Simulation summary

| compound | functional | remark | log10 of the forward rate constant in s⁻¹ (200 °C) | log10 of the forward rate constant in s⁻¹ (300 °C) | log10 of the forward rate constant in s⁻¹ (400 °C) | log10 of the backward rate constant in s⁻¹ (300 °C, per site at unit coverages) |
|---|---|---|---|---|---|---|
| RhO(CH2CHCHCH2)(a) → RhO(a) + CH2CHCHCH2(a) on the rhodium (211) surface | harmonic transition-state theory on rev-vdW-DF2 | this method missed its lab check on barriers | 9.5 | 10.2 | 10.6 | 5.8 |